Simulation summary

Compound & Case & Method & Remark & SiHCl2 displacement along the outward normal at t = 18.39 fs [Å] & SiHCl2 displacement along the outward normal at t = 35.99 fs [Å] & SiHCl2 displacement along the outward normal at t = 55.79 fs [Å] & SiHCl2 displacement along the outward normal at t = 82.19 fs [Å] & SiHCl2 displacement along the outward normal at t = 117.39 fs [Å] & SiHCl2 displacement along the outward normal at t = 299.99 fs [Å] \\
\hline
(110)-oriented Si slab with one Si-H bond per top atom, to which 4.8 HCl per nm² is then added & recoil ejection of SiHCl2 from the surface, SiHCl2 with 1 Si-Si bond to the surface given 4.862 eV of translational energy straight out along the normal, its Si starting 1.91 Å under the highest atom, single run in a 1.25 nm² cell at 0 K & r²SCAN molecular dynamics & may be off, as the trajectory didn't conserve energy well & 0.550 & 1.03 & 1.50 & 2.02 & 2.51 & 3.00 \\